Simulation summary

pair of (001) TiN electrodes separated by amorphous HfO2 and amorphous SiO2 (stack enriched in O by 1.7 atoms/nm²), O atom (bonded to 1 Si at 1.62 Å and 1 Ti at 1.84 Å with an angle of 133°; 2.0 Å into the amorphous SiO2 from the electrode's outer plane) in a stack by r2SCAN ΔSCF (remark: atoms' shifts narrowly missed their lab check; one small model of the interface; the oxide's binding energies are probably too high) -> core-level O 1s binding energy (from the Fermi level, calibrated to one measured line) 530.31 eV
gaseous tris(acetylacetonato)gallium (Ga(acac)3), O atom (bonded to C and Ga; one of 6 alike), isolated molecule by r2SCAN ΔSCF on r2SCAN+rVV10 geometries (remark: its lab check passed, but lacked some of these elements) -> core-level O 1s binding energy (from the vacuum level, calibrated to one measured line) 536.80 eV, core-level O 1s binding-energy shift (relative to O bonded to 2 H in gaseous H2O) -3.09 eV, initial-state part of the O 1s shift (relative to O bonded to 2 H in gaseous H2O) -0.46 eV, final-state (screening) part of the O 1s shift (relative to O bonded to 2 H in gaseous H2O) -2.63 eV
α-cristobalite SiO2(101) slab with single (Q3) silanols at a coverage of 4.9 nm⁻², O atom (in ClH3MoO3; bonded to H and Mo; donating an H bond to O) of the adsorbed product of the step O-MoCl2(OH)2* + H2O → O-MoCl(OH)3* + HCl (earlier: MoCl5 binds at O-H and loses Cl as HCl, then H2O replaces the grafted group's Cl with OH, releasing HCl (twice)), adsorbed at a surface density of 0.61 × 10¹⁴ per cm² by HSE06 ΔSCF on r2SCAN+rVV10 geometries (remark: its lab check passed, but had no case like this; the product may have lower forms) -> core-level O 1s binding energy (from the vacuum level of the adsorbate-free surface, calibrated to one measured line) 537.38 eV, core-level O 1s binding-energy shift (relative to the substrate's own line) -0.57 eV
amorphous Al2O3 with 7.2 OH per nm², surface O atom (bonded to H and 2 Al; donating an H bond to O; 2.6 Å below the adsorbate-free surface's top heavy atom) beside intact adsorbed ZrCl4, coverage 0.90 per nm² by PBEsol ΔSCF on r2SCAN+rVV10 geometries (remark: its lab check passed, but had no case like this; one small patch, and a learned potential made the glass; the surface is metastable, as it has a lower form; a bond of the surface opens) -> core-level O 1s binding energy (from the vacuum level of the adsorbate-free surface, calibrated to one measured line) 537.78 eV, core-level O 1s binding-energy shift (relative to the substrate's own line) 1.74 eV
hydroxylated monoclinic HfO2 (-111) facet with 2.3 terminal OH and 2.3 μ-OH groups per nm², surface O atom (bonded to Hf, and to Hf of the adsorbate; level with the adsorbate-free surface's top heavy atom) beside the adsorbed product of the step O-H* + O-Hf(NEtMe)3* → (O)2Hf(NEtMe)2* + HNEtMe (earlier: Hf(NEtMe)4 binds at O-H and loses NEtMe as HNEtMe), adsorbed at a surface density of 0.76 × 10¹⁴ per cm² by r2SCAN ΔSCF on r2SCAN+rVV10 geometries (remark: its lab check passed, but had no case like this; the product may have lower forms) -> core-level O 1s binding energy (from the vacuum level of the adsorbate-free surface, calibrated to one measured line) 534.60 eV, core-level O 1s binding-energy shift (relative to the substrate's own line) -0.60 eV, initial-state part of the O 1s shift (relative to the substrate's own line) -0.66 eV, final-state (screening) part of the O 1s shift (relative to the substrate's own line) 0.06 eV
amorphous InGaZnO4 with 6.9 OH per nm², surface O atom (bonded to H, Ga and Zn, and to Mo of the adsorbate; 0.3 Å below the adsorbate-free surface's top heavy atom) beside intact adsorbed MoO2Cl2, coverage 0.86 per nm² by PBEsol ΔSCF on r2SCAN+rVV10 geometries (remark: its lab check passed, but had no case like this; one small patch, and a learned potential made the glass; the surface is metastable, as it has a lower form; partly dissociated, with a bond stretched by over 18%; at best metastable, as a reacted form is lower; a bond of the surface opens) -> core-level O 1s binding energy (from the vacuum level of the adsorbate-free surface, calibrated to one measured line) 536.81 eV, core-level O 1s binding-energy shift (relative to the substrate's own line) 2.16 eV
O(2×1)/Mo(110) with threefold-hollow adsorption at θ_O = 0.5, O atom (bonded to Mo, and to 3 Mo of the surface) of intact adsorbed MoO2Cl2, adsorbed at a surface density of 0.89 × 10¹⁴ per cm² by r2SCAN ΔSCF on r2SCAN+rVV10 geometries (remark: its lab check passed, but had no case like this; partly dissociated, with a bond stretched by over 18%) -> core-level O 1s binding energy (from the Fermi level, calibrated to one measured line) 530.71 eV
HfO2/SiO2 on Si(001) (model 2), mean line of the regular O atoms inside the amorphous SiO2 on the channel's lower face in a stack by PBEsol ΔSCF on HSE06 geometries (remark: one small model of the interface; includes this model's interface dipole) -> core-level O 1s binding energy (from the valence band maximum of Si, calibrated to one measured line) 532.34 eV
uncovered (0001) face of ruthenium, O atom (in CO; bonded to C) of the adsorbed product of the step Ni(CO)4 → Ni(CO)3* + CO*, adsorbed at a surface density of 0.99 × 10¹⁴ per cm² by PBEsol ΔSCF on r2SCAN+rVV10 geometries (remark: its lab check passed, but had no case like this; the product may have lower forms) -> core-level O 1s binding energy (from the Fermi level, calibrated to one measured line) 531.73 eV
hydroxylated m-ZrO2(-111) at a bridging OH coverage of 4.5 nm⁻², O atom (bonded to H and C, and to Zr of the surface; donating an H bond to O) of intact adsorbed acetylacetone (enol), adsorbed at a surface density of 0.75 × 10¹⁴ per cm² by PBEsol ΔSCF on r2SCAN+rVV10 geometries (remark: its lab check passed, but had no case like this; at best metastable, as a reacted form is lower; a bond of the surface opens) -> core-level O 1s binding energy (from the vacuum level of the adsorbate-free surface, calibrated to one measured line) 537.68 eV, core-level O 1s binding-energy shift (relative to the substrate's own line) 2.86 eV